Simulation summary

* tetragonal Cd$_{3}$F$_{2}$Br$_{4}$ (I4/mmm): HSE06@PBE calculated bandgap 3.0 eV
* MgCdHg3S5 (Imm2), (100) surface, 8.3 Å film: PBE0 calculated bandgap 2.7 eV